1. GaAs(110) with OH on every surface Ga and H on every surface As, one per atom, reaction O-H* + ZnEt2 → O-ZnEt* + C2H6 (first ligand exchange), 1.35 nm² cell: transition-state theory on r2SCAN+rVV10 (remark: this method missed its lab check on barriers) log10 of the surface reaction rate constant in s⁻¹, starting from the adsorbed state, at 300 °C 6.8, log10 of the surface reaction rate constant in s⁻¹, starting from the adsorbed state, at 400 °C 7.6
2. free-standing ZrO₂ slab (parent phase: polar orthorhombic Pca21, orientation: (101), cation layers: 8), polar axis c, with 3 × (O replaced by 2 F) on each face per 37 Å² cell: one-shot HSE06 on r2SCAN+rVV10 orbitals and geometries (remark: not checked against measurements; includes the effect of the field from its faces' net charge; it may have no barrier to the lower form; only metastable) surface excess energy per unit area, averaged over the top and bottom surfaces and referenced to the crystal and free HF and H₂O at 0 K -0.907 J m-2, formation energy relative to bulk monoclinic P21/c and gas-phase HF and H₂O at 0 K -200.2 meV per cation
3. Ti2CN (I41/amd), Cd migration by the interstitial mechanism, an ordered alloy: optB86b-vdW on r2SCAN geometries (remark: not checked against measurements) activation energy for migration in the [100] direction 2.03 eV, migration energy for three-dimensional diffusion 2.35 eV, dissolution energy of Cd at the rate-limiting saddle point (reference: bulk cadmium) 13.58 eV, true interstitial energy above the ground-state configuration on a host lattice site 1.25 eV, interstitial migration energy E_m along a path that never takes a substitutional site 0.78 eV
4. Ni (Fm-3m), free-standing 1.84 nm thick (110) film, 15 atomic layers, 300 K, current along [1-10]: PBEsol (remark: not checked against measurements) G_ball/W 36.3 G₀/nm, ballistic conductance per unit cross-sectional area 1.53 ×10¹⁵ S/m², ballistic conductance per unit area normalised by its bulk value 0.804, ratio of electrical conductivity to that of the bulk for a common constant relaxation time 0.796, relative contribution of the majority spin channel to the total ballistic conductance 34 %
5. the reaction AlH3(N(CH3)3)* → AlH3* + N(CH3)3* on Al/Sc-terminated Al3Sc(111) precovered with 2.5 acac per nm², 2.03 nm² cell, acac: acetylacetonate: r2SCAN+rVV10//rev-vdW-DF2 (remark: the same calculation in rev-vdW-DF2 missed its lab check on clean surfaces' barriers; the barrier may be too high, as the path starts above the reactants' lowest state; the clean surface's cell may differ in width) TS energy shift, covered minus clean surface, gas-referenced 1.39 eV
6. substoichiometric polar Pca2_1 HfO₂ with uncompensated oxygen vacancies occupying 3.12% of the O sublattice, (001) film at -2% biaxial strain, Hf32O62 cell, uniform polarization reversal through the tetragonal structure: r2SCAN (remark: the same calculation in r2SCAN+rVV10 missed its lab check; real films switch at far lower fields) intrinsic coercive field for forward switching, from the steepest slope of the energy path 19.4 MV/cm, intrinsic coercive field from the maximum slope of the switching path, backward 19.4 MV/cm
7. hydroxylated monoclinic HfO₂(001) (bridging OH density 7.6 nm⁻²), band of the antisymmetric Hf-O stretch of OH bonded to two Hf (mixed with the symmetric Hf-O stretch of OH bonded to two Hf; bend of OH bonded to two Hf; 4 modes per cell), 1.1 nm² cell: r2SCAN+rVV10 (remark: not checked against measurements; less sure, as it couples to atoms that were held) surface-normal component of the infrared intensity per cell 0.1 km/mol
8. mono-I-terminated Ge(100)-(2×1) (one I bonded to each dimer atom), etch step (*Ge)2(*GeI)GeI + H(g) → Ge-H-Ge, with the radical bridging the two atoms whose bond has parted (H• breaking the Ge-Ge dimer bond), 1.28 nm² cell: RPBE//r2SCAN+rVV10 (remark: not checked against measurements; its electronic state is in doubt) reaction energy from the separated reactants to the product -1.11 eV
9. Ga₂O₃ in the amorphous state, Ga atom (bonded to 4 O; 3.53 Å from the defect) (the lower in coupling of 2 such) at an O vacancy (charge +2; the missing O was bonded to 4 Ga; nearest metals Ga at 2.1 Å, Ga at 2.1 Å, Ga at 2.3 Å, Ga at 2.4 Å and Ga at 3.1 Å): HSE06 on r2SCAN geometries (remark: such values missed their lab check; a learned potential made the glass) ⁷¹Ga quadrupolar coupling constant C_Q -17.1 MHz
10. bare Mo(110), surface Mo atom (bonded to 10 Mo, and to Ni and C of the adsorbate; 0.1 Å above the adsorbate-free surface's top heavy atom) beside reacted NiCp2 (split into C10H9Ni (on Mo) and H (on Mo)), coverage 0.89 per nm²: r2SCAN on r2SCAN+rVV10 geometries (remark: other products may be lower) Bader charge on Mo in the ground state 0.20 e, Bader charge of Mo with the core hole (hole charge included) -0.25 e
11. a-SiO₂ terminated by OSi(CH3)3 (2.1 nm⁻²) and OH (2.1 nm⁻²), C atom (in CO; bonded to O, and to C and Si of the surface) of reacted CO (turned into C2H3O (with CH3 from the slab, on Si)), coverage 0.69 per nm²: r2SCAN ΔSCF on r2SCAN+rVV10 geometries (remark: its lab check passed, but had no case like this; one small patch, and a learned potential made the glass; the surface is metastable, as it has a lower form; other products may be lower; less sure, as electrons probably drifted into a level that the hole pulls down) C 1s core-level binding energy (CLBE, from the surface's pre-adsorption vacuum level, aligned to one measured peak) 291.59 eV
12. the reaction cyclo[CH(SiI2)CHCHCHCH]* → (Cp)* + SiI2* on Mo/Si-terminated tetragonal MoSi2(110): harmonic transition-state theory on RPBE//rev-vdW-DF2 log₁₀ of the forward rate constant k_f (s⁻¹) at 200 °C 3.2, log₁₀ of the forward rate constant k_f (s⁻¹) at 300 °C 5.1, log₁₀ of the forward rate constant k_f (s⁻¹) at 400 °C 6.4, log₁₀(k_−1/s⁻¹), reverse step, per site with θ = 1 for each reacting adsorbate, T = 300 °C 8.5
13. antiparallel bilayer of CdI2-type ZnCl2 on PtS2 sliding from AbC AcB to AbC BaC stacking, sites lettered from the bottom, anions in capitals, strained to a common lattice: optB86b-vdW (remark: not checked against measurements) lattice parameter a 3.542 Å, change in the electrostatic potential step (top vacuum minus bottom vacuum) -74.1 mV, 2D ferroelectric polarization (half the magnitude of the out-of-plane dipole change per area on switching) 0.328 pC/m, maximum lateral shear stress between the layers, starting from AbC AcB stacking 300 MPa
14. hydroxylated wurtzite ZnO(101̄0) (OH_t 3.0 nm⁻², OH_br 3.0 nm⁻², H₂O 3.0 nm⁻²), surface Zn atom (bonded to 4 O, and to 2 O of the adsorbate; 1.2 Å below the adsorbate-free surface's top heavy atom) beside reacted acetylacetone (enol) (split into C5H7O2 (on Zn) and H (on O)), coverage 0.75 per nm²: HSE06 ΔSCF on r2SCAN+rVV10 geometries (remark: other products may be lower) Zn 2p3/2 core-level shift with respect to the substrate line 0.10 eV
15. In₂O₃ in the amorphous state, O atom (bonded to 4 In; 3.96 Å from the defect) at an O vacancy holding two H (charge 0; as two H on metals; the missing O was bonded to 4 In; nearest metals In at 2.1 Å, In at 2.2 Å, In at 2.4 Å, In at 2.9 Å and In at 3.9 Å): r2SCAN (remark: not checked against measurements; a learned potential made the glass; with the core hole its sign may differ) O 1s BE shift (initial state only) vs. mean O BE of the defect-free film -0.11 eV, initial-state oxygen 1s core-electron binding energy minus that of the same atom without the defect -0.03 eV
16. Ge vacancy with added 2 H near the interface of pseudomorphic Si0.5Ge0.5 on Si(001), 3.5 Å into the Si0.5Ge0.5 from interface 1: HISS (remark: one site in one model; not checked against measurements) binding energy against dissociation into 2 free H atoms (positive = bound), with charge -1 conserved 6.17 eV, binding energy against dissociation into 2 free H atoms (positive = bound), with charge -2 conserved 5.85 eV, binding energy relative to 2 free H atoms (positive if bound), Fermi level at mid-gap of Si₀.₅Ge₀.₅ 6.28 eV, binding energy relative to 2 free H atoms (positive if bound), Fermi level at the CBM of Si₀.₅Ge₀.₅ 5.87 eV